PBEsol predicts that HfSi7C8 in P3m1, trigonal has a directionally averaged hole effective mass (harmonic mean) of 0.824 m0.
LDA predicts that ScHf2NbO8 in Cmm2, orthorhombic has a directionally averaged hole effective mass (harmonic mean) of 1.970 m0.
r2SCAN gives ordered BaZr0.5Ti0.5O3 in P4/mmm, tetragonal (at p = 8 GPa) (remark: doubtful) a directionally averaged hole effective mass (harmonic mean) of 1.160 m0.
TPSS gives InAl3O6 in R3 a directionally averaged hole effective mass (harmonic mean) of 2.132 m0.
r2SCAN predicts that sodium hexafluoroyttrate in Fm-3m, cubic (remark: doubtful) has a directionally averaged hole effective mass (harmonic mean) of 4.459 m0.
PBEsol predicts that ordered Si0.5Ge2.5N4 in Pm, monoclinic ((001)-plane biaxial strain: +2.4%, cell clamped out of plane) (remark: doubtful) has a directionally averaged hole effective mass (harmonic mean) of 1.421 m0 and a ΔE vs. the undeformed cell of 18.50 meV per atom.
GLLB-SC predicts that ordered Mg0.75Cd0.25O in Cm, monoclinic has a directionally averaged hole effective mass (harmonic mean) of 2.824 m0.
PBEsol gives yttrium niobate in P-4m2, tetragonal (remark: doubtful) a directionally averaged hole effective mass (harmonic mean) of 1.373 m0.
TASK gives ordered Hf0.25Ti0.25Zr0.5S2 in I-42m, tetragonal a directionally averaged hole effective mass (harmonic mean) of 0.684 m0.
WC predicts that a 2D form of ordered WSe1.5Te0.5 (ε_biax = +1.6% in plane) has a directionally averaged hole effective mass (harmonic mean) of 0.434 m0.
r2SCAN gives ZrGeSiO6 in P2 (remark: doubtful) a directionally averaged hole effective mass (harmonic mean) of 2.627 m0.
GLLB-SC gives LiBeAs in P4/nmm, tetragonal (uniaxially strained by -2% along [100]) a directionally averaged hole effective mass (harmonic mean) of 0.314 m0.
r2SCAN predicts that Ga2ScAlO6 in P1, triclinic has a directionally averaged hole effective mass (harmonic mean) of 3.885 m0.
PBE predicts that Tl2Te5 in I4/m, tetragonal has a directionally averaged hole effective mass (harmonic mean) of 0.264 m0.
PBE gives Ca2LaFeO6 in R-3, rhombohedral a directionally averaged hole effective mass (harmonic mean) of 4.150 m0 and a largest local magnetic moment (spin contribution) of 2.332 μ_B.
GFN1-xTB (tight binding) gives GeSi2 in Imma (at 1.5 GPa) (remark: doubtful: the gap is so narrow that the bands may be inverted) a directionally averaged hole effective mass (harmonic mean) of 0.214 m0.